Computed values

Na2Te (Fm-3m) by PBE -> directional harmonic mean hole mass ⟨1/mh*⟩⁻¹ 0.646 m_0